Calculated properties

Compound	System	Theory	Remark	Adsorbate binding energy Eb (more negative = stronger binding) [eV]
HfBr4 on an a-SiO2 slab with a surface density of 4.1 F per nm²	molecular adsorption, coverage 0.69 nm⁻²	RPBE-D3//r²SCAN+rVV10	not checked against measurements; one small patch, and a learned potential made the glass; the surface is metastable, as it has a lower form	-0.47